First-principles data

| Crystal | Method | Remark | Energy relative to the P63mc (form 1) structure [meV/atom] |
|---|---|---|---|
| rock-salt ZnS | DFT-LDA | doubtful: it includes the strain energy of another functional's geometry | 282.5 |
| rock-salt SiC | non-SCC DFTB (tight binding) | - | 896.9 |